Simulation summary

r2SCAN meta-GGA predicts that a neutral C-on-Si antisite defect (site 3 of 3) in ZrSi2C3 (space group #25) (24-atom cell, chemical potentials of the pure elements) has a formation energy E_f of 5.26 eV.

BEEF-vdW predicts that Ti2PdSiGe (space group #26) has a DOS within ~0.4 eV of EF of 0.681 states/eV per atom and a mixing energy relative to Ti2PdSi2 and Ti2PdGe2 in the P4/mbm structure of 4.126 meV/atom.

r2SCAN meta-GGA gives Fe5CoNi4 (space group #123) a DOS within ~0.2 eV of EF of 0.645 states/eV per atom, a degree of spin polarisation around EF of -59.83 % and a highest spin magnetic moment among all atomic sites of 2.957 μ_B.

GFN1-xTB (tight binding) gives TiMo3S7Se (space group Pm) (remark: doubtful: it relaxed to a cell whose proportions differ from the given one's by over 8%) a DOS within ~0.4 eV of EF of 0.468 states/eV per atom.

r2SCAN meta-GGA gives Si replacing C in ZrTiCSe (space group #186) (1 of 8 replaced) a substitution energy of 1.94 eV.

DFT-LDA predicts that ScBr2I (space group #12) has a computed band gap Eg of 2.42 eV.

LAK gives a neutral S-site vacancy (next to 1 Bi and 2 Sb) in a sheet of ordered BiSbS1.5Te1.5 (20-atom cell, chemical potentials of the pure elements) (remark: doubtful: it includes the strain energy of another functional's geometry) a formation energy E_f of 1.20 eV.

vdW-DF-C09 gives the (11-20) facet of Sc4Zn3Al (space group #166) (slab thickness = 11.7 Å) a work function φ of 3.41 eV.

DFT (PBEsol) predicts that the (11-20) surface of MgHfAs2 (space group R-3m) (7.6 Å film) has an electron affinity χ of 4.34 eV.

MACE-MPA-0 (machine-learned potential) predicts that Ta5Mo4Co (space group #123) has a B0 of 248 GPa.

r2SCAN meta-GGA gives the (11-20) facet of Pb2SnSSe2 (space group #164) (slab thickness = 6.3 Å) a work function φ of 4.01 eV.

DFT (PBEsol) gives a neutral Ca-on-Ba antisite defect (site 1 of 5) in Ba5Ca (space group #38) (36-atom supercell, Ca-rich conditions) a formation energy E_f of 0.10 eV.